{"formula": "AlGaIn2AsP3", "sg": "Cm", "xc": "DFT-PBEsol", "As–neighbour distance averaged over the 4 closest atoms [Å]": 2.496, "P–neighbour distance averaged over the 4 closest atoms [Å]": 2.470}